Calculated properties

* Si₀.₅Ge₀.₅(100)(2×1) with one H per dimer atom, etch step (*Ge)2Ge(OH)2 + H2O(g) + H2O(g) → (*Ge)Ge(OH)3 + *GeH + H2O(g) (H2O breaking the Ge-Ge back bond, with a second H2O as the proton's relay; once the site has reacted with 1 H2O), 1.22 nm² slab cell: ωB97M-V//r2SCAN+rVV10 with a CCSD(T) cluster correction (remark: r2SCAN+rVV10 missed its lab check on barriers; a lower path may exist; one random arrangement of the alloy) Ea from the adsorbed state 2.55 eV, relative energy of the transition state, with the separated reactants as zero 1.54 eV, energy barrier of the back reaction from the adsorbed products 1.70 eV
* alpha-cristobalite SiO₂ (101) surface, single silanol coverage 4.9 /nm², reaction O-Hf(MeCp)2(OMe)* + H2O → O-Hf(MeCp)2(OH)* + MeOH (co-reactant's ligand exchange; following O-H* + Hf(MeCp)2Me(OMe) → O-Hf(MeCp)2(OMe)* + CH4; the grafted Hf is bonded to one O of the surface), in-plane supercell area 1.63 nm²: ωB97M-V//r2SCAN+rVV10 (remark: r2SCAN+rVV10 missed its lab check on barriers; a higher saddle may lie on the way) Ea from the adsorbed state 1.45 eV, ΔE‡ measured from the infinitely separated reactants 0.77 eV, reverse barrier height with respect to the products in their adsorbed state 0.86 eV